crystal  symmetry  theory  D(E) averaged from about 0.4 eV below to about 0.4 eV above E_F [states/eV per atom]
TiIr₅  Cmmm, no. 65  HSE12s  0.596